compound  case  method  remark  initial-state shift in the 1s binding energy of one carbon atom caused by the defect centered 3.1 Å away [eV]  initial-state shift in the 1s binding energy of one carbon atom caused by the defect centered 3.2 Å away [eV]  initial-state shift in the 2p binding energy of one silicon atom caused by the defect centered 3.4 Å away [eV]  initial-state shift in the 1s binding energy of one nitrogen atom caused by the defect centered 3.4 Å away [eV]  initial-state shift in the 1s binding energy of one oxygen atom caused by the defect centered 3.7 Å away [eV]  initial-state shift in the 1s binding energy of one carbon atom caused by the defect centered 4.2 Å away [eV]
nitrided SiO2 on the polar faces of 4H-SiC  O vacancy with added 2 H (charge 0; 1.3 Å into the amorphous SiO2 from the interface at the Si face (0001) of 4H-SiC; nearest its centre are Si at 1.4 Å, H at 1.6 Å and O at 1.7 Å) in a stack  PBEsol on HSE06 geometries  atoms' shifts narrowly missed their lab check; one small model of the interface  0.10  0.06  -0.08  0.07  0.09  -0.08